Task: estimate the r2SCAN+rVV10//rev-vdW-DF2 result for the reaction 4 Zn(C2H5)2(g) + MoI4(g) → Mo(s) + 4 Zn(C2H5)I(g) + 4 C2H4(g) + 2 H2(g) (remark: this method missed its lab check, putting depositions too far uphill).
Answer: electronic reaction energy 0.30 eV, reaction free energy with each gas at 1 bar (200 °C) -3.45 eV, reaction free energy with each gas at 1 bar (300 °C) -4.12 eV and reaction free energy with each gas at 1 bar (400 °C) -4.78 eV

Task: estimate the r2SCAN+rVV10//rev-vdW-DF2 result for the reaction Ru(acac)3(g) + 3/2 BH3(g) → Ru(s) + 3/2 BH2OC(CH3)(CHC(CH3)(O))(g) + 3/2 Hacac(g) (Hacac: acetylacetone (enol), acac: acetylacetonate) (remark: this method missed its lab check, putting depositions too far uphill).
Answer: electronic reaction energy -3.50 eV, reaction free energy with each gas at 1 bar (200 °C) -3.87 eV, reaction free energy with each gas at 1 bar (300 °C) -3.97 eV and reaction free energy with each gas at 1 bar (400 °C) -4.07 eV